We ran rev-vdW-DF2 on the transition state for diffusion of H into the Cu(111) surface (the most weakly bound atom of an adsorbed layer of 9.9 H atoms/nm² (5 per cell), with the others left on the surface, between its most stable site up to 2.15 Å deep and that 2.15 to 4.3 Å deep) and found that its H vibrational frequency (lower of two transverse modes, frozen lattice) is 1462 cm^-1 and its H local vibrational mode (LVM) frequency, higher of two normal to the migration path, host frozen is 1512 cm^-1.